Task: estimate the DFT-LDA result for ScSbGe₂Se₅ (P3m1, #156) (remark: doubtful: it includes the strain energy of another functional's geometry).
Answer: energy of mixing from Sc2Ge2Se5 and Sb2Ge2Se5 in the P-3m1 structure -5.955 meV/atom